Na2TlAs (P2_1/m, No. 11), neutral Na interstitial (Na_i), 32-atom cell by HSE06 (remark: doubtful: the cells may differ in a second way, such as a distortion that only some of them made, so their differences needn't come from the stated change) => theoretical largest gap near EF 0.474 eV